When Ta in place of one Co atom in the top plane of the ferromagnetic Co(0001) surface is calculated with rev-vdW-DF2 (remark: this method missed its lab check on pure metals), the substitution energy ΔE_sub (Ta source: solid Ta, Co sink: bulk ferromagnetic Co) is -0.02 eV and the ΔE_seg (this site minus the equivalent site at 4.0 Å depth) is -0.03 eV.